Computed values

DFT-r2SCAN run on ordered AlP0.5Sb0.5 [P3m1], +2% biaxial strain in the (0001) plane finished: E_strain = 9.181 meV atom⁻¹, average in-plane stress (tensile positive) = 2.881 GPa
DFT (LDA) run on Al2Te5 [Cmc21], -1% biaxial strain in the (001) plane finished: E_strain = 1.156 meV atom⁻¹, average in-plane stress (tensile positive) = -0.606 GPa
PET-OMat-S (machine-learned potential) run on B1 CaSe, +1.5% uniaxial strain along [111] finished: E_strain = 1.268 meV atom⁻¹, uniaxial normal stress (compression negative) = 1.030 GPa
GFN1-xTB (tight binding) run on Ga4CO4 [I-4], +1.5% uniaxial strain along [110] finished: E_strain = 1.061 meV atom⁻¹, uniaxial normal stress (compression negative) = 1.616 GPa
DFT-r2SCAN run on ordered Sc0.6Ga0.2Al0.2N [R3m], +3% uniaxial strain along [0001] finished: E_strain = 10.07 meV atom⁻¹, uniaxial normal stress (compression negative) = 8.334 GPa
DFT-r2SCAN run on Li2Nb2Se3S [P3m1], +3% uniaxial strain along [11-20] finished: E_strain = 7.054 meV atom⁻¹, uniaxial normal stress (compression negative) = 4.170 GPa
AM05 run on ordered Sc0.5In0.5N [P3m1], -4.5% uniaxial strain along [1-100] finished: E_strain = 12.86 meV atom⁻¹, uniaxial normal stress (compression negative) = -5.816 GPa
DFT-PBEsol run on LiThNSe [R-3m], +4.5% shear strain between [11-20] and [1-100] finished: E_strain = 5.061 meV atom⁻¹, shearing stress = 1.937 GPa